## atomic O adsorbed on Ru(0001) precovered with 3.9 C per nm², 1.02 nm² cell
rev-vdW-DF2 results
remark: the layer rearranges into a higher form than its reference, and a lower one may exist; the search may have missed a lower arrangement of the layer
shortest interfacial O–Ru bond, adsorbate O to surface Ru: 2.02 angstrom